Simulation summary

## baddeleyite-type HfO₂, Ag_Hf, charge +2, spin 1/2, about C1 symmetry, nucleus: Ag with 6 O at 1.95 to 2.10 Å, part of the defect, 2.84 Å from the atom with the most spin
DD-PBE0 on HSE06 geometries results
net spin on the atom (in its Voronoi cell): -0.002 electrons